Computed values

cubic BaTaO<sub>3</sub> (space group Pm-3m, no. 221), -1% biaxial strain in the (111) plane by r²SCAN => unit-cell edge length a 4.082 Å, density 8.947 g/cm³, ⟨d<sub>NN</sub>⟩ 2.206 Å, shortest Ta–neighbor distance in the first coordination shell 2.041 Å, largest Ta–ligand distance in the first coordination shell 2.041 Å, (111) out-of-plane strain 0.952 %